Compound; Symmetry; Case; Theory; Surface energy per unit area [J m-2]
TiAl2; Cmmm; (010) surface, 18.2 Å film; MEAM (force field); 1.93